Calculated properties

DFT-PBE gives B2 BeNi a mass density of 6.31 g/cm3, an energy relative to the most stable decomposition products of -148 meV atom⁻¹, a crystal binding energy relative to isolated atoms of 4.71 eV/atom and a total DOS at the Fermi energy of 0.54 per eV per atom. Measurements on BeNi (Pm-3m) find a density of 6.25 g/cm³ (B2). DFT-PBE gives ZrTe5 in Cmcm, orthorhombic an enthalpy of formation of -0.5 eV/atom. DFT-PBE gives AgIrSrBa in Pmmn, orthorhombic a calculated electronic band gap of 0.0 eV. PBE-D3(BJ) gives SiO2 with the LAU topology at 290 K and 3 bar an E − E_quartz of 11.5 kJ/mol per T. DFT (r2SCAN) predicts that BaCu5S4 in I-4m2 has a mass density of 5.60 g/cm3, an energy relative to the most stable decomposition products of 34 meV atom⁻¹, a crystal binding energy relative to isolated atoms of 4.00 eV/atom and a total DOS at the Fermi energy of 0.36 per eV per atom. Quantum ESPRESSO (PBE, equivalent core) predicts that a surface with F–Si(O)–O–Si–CH3 dimers at an applied strain of +1% has an O 1s binding energy shift of -0.43 eV, a ΔBE(Si 2p, left atom) of 2.41 eV and a Si(2p) core-electron binding energy shift at the right atom of 1.18 eV. DFT (r2SCAN) gives Cu2Ba3As2F2 in R-3m, rhombohedral a V/N of 23 A^3/atom. DFT-PBEsol gives PrRbSe2 in R-3m, rhombohedral a Hubbard-I promotion energy of an f electron into empty conduction states of 4.7 eV. HSE06+D3 gives GaOCl in P4/nmm, tetragonal a V/N of 15 A^3/atom. DFT-PBE predicts that RhBaGe3 in I4mm, tetragonal has a net magnetization of 0.0 μ_B/atom. DFT (r2SCAN) gives In2Nb2C in R-3m, rhombohedral a V/N of 18 A^3/atom. DFT (r2SCAN) predicts that Nb2Ti3Ge3 in C2/m, monoclinic has a calculated electronic band gap of 0.0 eV.